La$_2$Pd$_5$P$_2$ [P4/mmm] by r2SCAN -> absorption of a small sphere in water (400 to 700 nm) 16 μm²/μm³, absorption of a small sphere in water (700 to 1350 nm) 5.2 μm²/μm³